According to rev-vdW-DF2//r2SCAN+rVV10, ZrCl₄ on hydroxylated bixbyite Y₂O₃(111) with 3.1 bridging OH per nm² (intact molecule, surface coverage 0.52 nm^-2) (remark: not checked against measurements; at best metastable, as a reacted form is lower in r2SCAN+rVV10; a bond of the surface opens) has an adsorption energy (negative if bound) of -3.04 eV.
According to transition-state theory on rev-vdW-DF2//r2SCAN+rVV10, the reaction [C5H9O2]* + Ru(EtCp)2 → EtCp* + [C5H9O2]Ru(EtCp) (Ru(EtCp)2 = bis(ethylcyclopentadienyl)ruthenium) at a full inhibitor layer of pivalic acid (bound by tBuCOOH + OH* → C5H9O2* + H2O; 2.8 per nm²), less one molecule per cell, on amorphous SiO₂ surface with an OH density of 4.1 nm⁻² (A = 1.45 nm², P = 10 Pa) (remark: not checked against measurements; from a constrained structure, not a true saddle; one patch of a glass that a learned potential made; the final products' energy is unknown; the slab has a lower form; with estimated vibrations) has a log10(net TOF / s⁻¹) at 150 °C, without competing reactions of -55.1, a log10(net TOF / s⁻¹) at 250 °C, without competing reactions of -45.3 and a log10(net TOF / s⁻¹) at 350 °C, without competing reactions of -38.5.
At the r²SCAN level, a Ga atom (bonded to 4 O; to 5 O without the defect; 3.67 Å from the defect) at interstitial H (charge +1; as a hydroxyl; nearest metals Ga at 2.4 Å, Ga at 2.5 Å, Zn at 2.8 Å, Zn at 2.9 Å and Zn at 3.3 Å) in amorphous gallium zinc oxide with an atomic Ga:Zn ratio of 2:1 (remark: not checked against measurements; a learned potential made the glass; includes a lasting rearrangement of the glass; without the cell's charged background, about 0.2 eV higher per unit of positive charge; with the core hole its sign may differ) shows an initial-state contribution to the Ga 1s binding energy shift from the average over Ga atoms in the defect-free film of -0.09 eV and a change in the atom's initial-state Ga 1s binding energy on introducing the defect of 0.34 eV.
According to r2SCAN+rVV10//rev-vdW-DF2, the reaction Rh(CO)* → Rh* + CO* on Si-terminated MnP-type RhSi(011) (axes b < a < c) (remark: this method puts whole depositions too far uphill) has an energy of reaction with all species adsorbed separately of 0.98 eV.
According to GGA-PBEsol, the band of the rock of CH3 bonded to C (mixed with the C-C stretch of CH3 bonded to C; rock of CH3 bonded to N; the lower in wavenumber of 2 such; 3 modes per cell) at the reacting site after the step Si-H* + Hf(NEtMe)4 → Si-Hf(NEtMe)3* + HNEtMe on (111) face of silicon with one hydrogen atom chemisorbed on each outermost atom (cell area 1.2 nm²) (remark: not checked against measurements; the product may have lower forms) has a per-cell infrared absorption intensity for light polarized normal to the surface of 1.7 km/mol.
At the r²SCAN level, GaN (space group No. 186) (B4 phase, fixed isotropic pressure 8 GPa, tensile axis [21̄1̄0], all other stresses relaxed, hydrostatic state as the reference for stress and strain) shows a shortest Ga–N bond length at peak stress among bonds present in the unstrained crystal of 1.93 Å and a longest Ga-N distance at maximum stress among pairs that are neighbours in the undeformed lattice of 2.07 Å.
At the RPBE level, Sc-site Cl at the commensurate Al₃Sc(111)/TaN(0001) heterointerface, with TaN in the WC structure type and N-terminated (one solute per 0.87 nm² of interface, lattice-matched at 1:4 surface cells with a 0° twist, mismatch strain of -1.6% and -1.6% taken up by TaN) (remark: not checked against measurements; an idealized interface, with no sites tried inside the TaN) shows an E_seg,min (from a substitutional site in bulk Al₃Sc, negative if bound) of -0.82 eV.
According to r²SCAN, an O atom (bonded to 1 Ga and 3 Zn; 2.88 Å from the defect) at an O vacancy holding one H (charge -1; as H on metal; the missing O was bonded to 1 In and 2 Zn; nearest metals Zn at 1.9 Å, Zn at 2.3 Å, Zn at 2.9 Å, In at 2.9 Å and Zn at 3.3 Å) in amorphous InGaZnO_x (In/Ga/Zn molar ratio 1/1/2) (remark: not checked against measurements; a learned potential made the glass; it may ionize in a larger cell; metals trap two of the electrons, and in HSE06 such forms are almost never as stable as charge +1; includes a lasting rearrangement of the glass; without the cell's charged background, about 0.2 eV higher per unit of positive charge; with the core hole its sign may differ) has an initial-state contribution to the O 1s binding energy shift from the average over O atoms in the defect-free film of -0.14 eV and a change in the atom's initial-state O 1s binding energy on introducing the defect of 0.03 eV.
According to DD-r2SCAN, the C_O defect in monoclinic HfO₂ (space group No. 14) (minimum-energy configuration at every charge state) (remark: its two charges lie on unlike sites or axes; not checked against measurements) has a charge-state transition level (+/2-) referenced to the VBM of 3.46 eV, a ∂(ε(+1/-2) − E_VBM)/∂P of 17 meV/GPa and a pressure coefficient of the depth of the (+1/-2) charge transition level below the conduction band edge of -10 meV/GPa.
According to HSE06, W_In-V_Zn in InGaZnO₄ (space group No. 10) (Ga and Zn ordered in rows, charge +2, spin 1/2, on the In site with 6 O at a mean 2.19 Å, about C1 symmetry, nucleus: In with 6 O at 2.13 to 2.29 Å, 3.27 Å from the atom with the most spin) (remark: not fully relaxed; the isotropic part lacks core polarization) has a smallest-magnitude principal component of the indium-115 hyperfine interaction of -11.7 MHz, a ¹¹⁵In A-tensor principal component (middle in magnitude) of -12.1 MHz and an A(¹¹⁵In) principal value (largest in magnitude) of -12.4 MHz.
According to LAK on r2SCAN geometries, an O atom (bonded to 2 Ga and 1 Zn; to 1 In and 2 Ga without the defect; 4.00 Å from the defect) at interstitial H (charge +1; as a hydroxyl; nearest metals Zn at 2.3 Å, Zn at 2.4 Å, In at 2.6 Å, In at 2.6 Å and In at 2.8 Å) in amorphous In-Ga-Zn oxide (In:Ga:Zn = 3:1:2) (remark: such values missed their lab check; a learned potential made the glass) has a ¹⁷O quadrupole coupling C_Q (eQV_zz/h) of 3.92 MHz.
According to PBE0-D3(BJ)//ωB97X-D3(BJ), dissociative electron ionization of gaseous Cu(OAc) to rearranged OAc⁺ + Cu + 2e⁻ (remark: not checked against measurements) has a minimum energy thermochemically required for the reaction at 0 K of 11.04 eV.
According to LAK + Landauer transport, B at the Σ7 (321)[-111] symmetric tilt grain boundary in fcc Rh (interstitial, 1.23 solute atoms per nm²) (remark: the same calculation in r2SCAN missed its lab check on pure metals' clean boundaries; may not be converged) has a solute-induced increase in specific grain boundary resistance of -0.007 fΩ m², a specific resistance (resistance × area) of 0.488 fΩ m², an electron reflection coefficient R (mean) of 53.2 % and a Landauer–Büttiker conductance per unit area of 1.090 ×10¹⁵ S/m².
According to RPBE on r2SCAN geometries, substitutional Ni on the Cu site at the (111) extrinsic stacking fault in Cu (space group No. 225) (remark: not checked against measurements) has a ΔE_seg (site adjacent to the fault plane, nearest position, negative = segregation favored) of 0.013 eV and a segregation energy at the lowest-energy site near the fault (negative = bound) of 0.005 eV.
At the r2SCAN+rVV10 level, FE BaTiO₃ (tetragonal, P4mm, (001) orientation) between the Ni-terminated faces of two NiAl(001) electrodes shorted together (16 cation planes thick, ending in TiO2 below and BaO above, CsCl-type NiAl strained to fit the film, abrupt single-domain model, polarized toward the top interface, at the interface that the polarization points toward) (remark: not checked against measurements) shows a density of atomic contacts across the interface between film-side Ba and electrode-side Ni of 31.8 per nm², a closest Ba(film)···Ni(electrode) contact of 2.89 Å and a mean interfacial bond length between film Ba and electrode Ni of 3.72 Å.
According to r2SCAN-D4//ωB97X-D3(BJ), the gas-phase dissociation TiCpCl2 → TiCpCl + Cl (remark: not checked against measurements) has a BDE at 0 K of 4.59 eV.